Simulation summary

We ran LDA on tetragonal Na$_2$GeMoN$_4$ [I$\bar{4}$] and found that its calculated E$_g$^dir is 2.038 eV.
We ran r2SCAN on monoclinic Li$_2$Al$_2$Se$_3$Te [C2] and found that its average distance from Li to its 4 nearest neighbors is 2.620 Å.
We ran PBEsol on rhombohedral Ir$_2$Cu$_2$Ni [R$\bar{3}$m] (on the lattice of Ir2Cu2Pd) and found that its electronic DOS in a window of about ±0.2 eV centered on the Fermi energy is 0.946 states/eV per atom, its degree of spin polarisation around E$_F$ is -13.01 % and its maximum local spin moment is 0.287 Bohr magnetons.
We ran WC on tetragonal Hf$_3$Si [I4/mmm] and found that its electronic DOS in a window of about ±0.2 eV centered on the Fermi energy is 0.749 states/eV per atom and its ⟨v$_F$⟩ is 3.525 10⁵ m/s.
When triclinic BaAg$_2$SiS$_3$Se [P1] is calculated with r2SCAN, the calculated E$_g$^dir is 1.528 eV.
We ran PBEsol on trigonal Ga$_5$AlN$_4$As$_2$ [P3m1] (on the lattice of Ga5AlN4P2) and found that its electronic DOS in a window of about ±0.4 eV centered on the Fermi energy is 0.123 states/eV per atom.
We ran SevenNet-l3i5 (machine-learned potential) on triclinic ZnScTlSSe$_3$ [P1] and found that its compression modulus is 22 GPa.
When orthorhombic Mg$_2$Cd$_3$S$_2$Te$_3$ [Imm2] is calculated with r2SCAN, the cell volume per atom is 30.1 Å3/atom.
We ran PBEsol on tetragonal HfTa$_2$W$_3$C$_6$ [P4mm] and found that its formation energy is -0.31 eV per atom.
We ran r2SCAN on orthorhombic BaPbLu$_4$O$_8$ [Amm2] (+1.5% biaxial strain in the (001) plane) and found that its cell volume per atom is 15.0 Å3/atom.
We ran r2SCAN on rhombohedral In$_4$BAs$_4$Sb [R3m] and found that its electronic DOS in a window of about ±0.2 eV centered on the Fermi energy is 0.072 states/eV per atom.
We ran PBEsol on HSE06 bands with spin–orbit coupling on orthorhombic InGa$_3$N$_4$ [Pmm2] (at 4 GPa) (remark: doubtful) and found that its μ$_h$ (300 K, directional average) is 74.69 cm²/Vs.
We ran SCAN on Hf3TiPd2 [P4mm] and found that its electronic DOS in a window of about ±0.4 eV centered on the Fermi energy is 0.656 states/eV per atom.
When tetragonal Co$_3$GeAl$_2$ [P4/mmm] is calculated with PBEsol (remark: without LO-TO splitting), the highest optical phonon frequency at Γ is 373 cm^-1.
When Mg3ZnO4 [Pm-3m] (+2% biaxial strain in the (001) plane) is calculated with LDA, the calculated E$_g$^dir is 3.379 eV.
We ran HSE06 on hexagonal Ag$_4$CuAl$_5$ [P$\bar{6}$m2] and found that its formation energy is -0.06 eV per atom.
We ran PBEsol on cubic YbNi$_4$Au [F$\bar{4}$3m] (remark: doubtful) and found that its electronic DOS in a window of about ±0.2 eV centered on the Fermi energy is 2.837 states/eV per atom.
When CuAg [Fd-3m] is calculated with r2SCAN (remark: doubtful), the electronic DOS in a window of about ±0.2 eV centered on the Fermi energy is 0.296 states/eV per atom.
When tetragonal FrRbK$_2$OBr$_2$ [I4mm] is calculated with r2SCAN, the cell volume per atom is 35.3 Å3/atom.
We ran rVV10 on WMo3Se8 [P-6m2] (+1.5% uniaxial strain along [11-20], other dimensions held) and found that its calculated energy band gap is 0.78 eV.
We ran LDA on hexagonal TiOsP [P$\bar{6}$2m] and found that its electronic DOS in a window of about ±0.2 eV centered on the Fermi energy is 0.728 states/eV per atom.
When monoclinic Cs$_2$HgPo$_2$ [C2/m] (+1.5% uniaxial strain along [001]) is calculated with PET-MAD-S 1.6 (machine-learned potential), the cell volume per atom is 52.4 Å3/atom.
We ran LDA on Ti4Ni3PtGe4 [P-43m] (remark: doubtful: it includes the strain energy of another functional's geometry) and found that its formation energy is -0.79 eV per atom.
We ran HSE06 on hexagonal LaCu$_2$Al [P6$_3$/mmc] and found that its cell volume per atom is 20.2 Å3/atom.
When Hf2PtS6 [P-3m1] is calculated with HSE06+D3(BJ), the cell volume per atom is 19.9 Å3/atom.
When orthorhombic GaAl$_3$N$_3$P [Amm2] is calculated with RPA@r²SCAN (remark: doubtful: it includes the strain energy of another functional's geometry), the formation energy is -0.94 eV per atom.
When rhombohedral NaScTiPbO$_6$ [R3] is calculated with r2SCAN, the frequency of the highest optical mode at Γ in the computed cell is 709.2 cm^-1 and the ΔE$_{mix}$ vs. R3 NaScPb$_2$O$_6$ and R3 NaScTi$_2$O$_6$ is 5.379 meV/atom.
We ran PET-OMat-S (machine-learned potential) on tetragonal Ti$_3$Cu$_4$ [I4/mmm] (+1% biaxial strain in the (001) plane) (remark: without LO-TO splitting) and found that its highest optical phonon frequency at Γ is 312 cm^-1.
When trigonal RbTlHfF$_6$ [P312] (on the lattice of CsTlHfF6) is calculated with r2SCAN (remark: without LO-TO splitting), the highest optical phonon frequency at Γ is 566 cm^-1.
When trigonal Sn$_2$Ge$_3$C [P3m1] (+2.4% biaxial strain in the (10-10) plane) is calculated with HSE06, the calculated energy band gap is 0.00 eV.
We ran MACE-MPA-0 (machine-learned potential) on tetragonal TiRhNi$_2$ [P4/mmm] and found that its frequency of the highest optical mode at Γ in the computed cell is 261.9 cm^-1.
When LiIrSe2 [P-3m1] (on the lattice of LiIrS2) is calculated with r²SCAN+D3(BJ)-ATM (remark: without LO-TO splitting), the highest optical phonon frequency at Γ is 396 cm^-1.